Simulation summary

Within transition-state theory on RPBE with r2SCAN+rVV10's prefactor, a single Al adatom on the W(110) surface (remark: the same calculation in r2SCAN+rVV10 missed its lab check on barriers) is found to have a site-to-site jump frequency per path along the easiest direction at 25 °C of 6900 s⁻¹, a site-to-site jump frequency per path along the easiest direction at 100 °C of 410000 s⁻¹, a site-to-site jump frequency per path along the easiest direction at 250 °C of 4.4e+07 s⁻¹ and a site-to-site jump frequency per path along the easiest direction at 400 °C of 5.8e+08 s⁻¹.

Within rev-vdW-DF2, the band of the antisymmetric N-H stretch of hydrogen-bonded NH2 bonded to Si (one mode per cell) at the reacting site before the step N-MoF5* + N2H4 → N-MoF4(NHNH2)* + HF (earlier: MoF6 binds at N-H and loses F as HF; one surface proton had also moved) on β-Si₃N₄(0001) with NH₂ and NH coverages of 6.0 and 6.0 nm⁻² (1.5 nm² cell) (remark: such values missed their lab check in r2SCAN+rVV10) is found to have a vibrational frequency in the harmonic approximation of 3468 cm-1.

Within r2SCAN+rVV10//rev-vdW-DF2, O* + HBr* → Br* + OH* on Mo(111) (remark: not checked against measurements) is found to have a reaction energy for separately adsorbed reactants and products of -2.14 eV.

The point defect P_{Si} in α-quartz SiO₂ (charge 0, spin 1/2, about C2 symmetry, nucleus: Si with 4 O at 1.61 Å, 4.63 Å from the atom with the most spin) was studied in r2SCAN on HSE06 geometries (remark: this charge is never the stable one), where its Voronoi atomic spin population ρ equals 0.000 electrons.

Within r2SCAN+rVV10, the reaction HCl(g) → Cl(surface) + 1/2 H2(g) on Cl adsorbed on clean Ni(111), coverage 9.6 nm⁻² (0.62 nm² cell) (remark: this method missed its lab check) is found to have a cumulative average reaction energy up to this coverage, starting from zero of -1.07 eV.

the oxygen vacancy with added hydrogen and fluorine near the interface between amorphous SiO₂ and amorphous InGaZnO₄ (model 2) (0.5 Å into the amorphous InGaZnO4 from interface 1) was studied in DFT (r2SCAN) (remark: one site in one model; shallow levels aren't counted; includes a wider rearrangement of the stack), where its Fermi-level-independent charge state in the band gap of amorphous InGaZnO₄ equals 2 e.

Within rev-vdW-DF2, the SiH₃SiH* fragmentation step giving SiH₃* + SiH* on a CoSi(100) slab with an Co/Si mixed termination (remark: not checked against measurements) is found to have a reaction energy for separately adsorbed reactants and products of 0.22 eV.

The reaction Hf(NMe2)4 → Hf(NMe2)3* + NMe2* (Hf(NMe2)4 = tetrakis(dimethylamido)hafnium) at a full inhibitor layer of iodoethane (bound by EtI → C2H5* + I*; 2.7 per nm²) on Cu(111) (clean surface) (1.48 nm² cell, gas at 10 Pa) was studied in transition-state theory on r2SCAN+rVV10 (remark: not checked against measurements; an unconfirmed saddle; the inhibitors move aside, over an unknown barrier; the product can fall back, so it assumes a further step that takes 1 s; with estimated vibrations), where its log10 of the net rate per site in s⁻¹ at 150 °C, ignoring competing reactions equals -21.0, its log10 of the net rate per site in s⁻¹ at 250 °C, ignoring competing reactions equals -20.5 and its log10 of the net rate per site in s⁻¹ at 350 °C, ignoring competing reactions equals -20.2.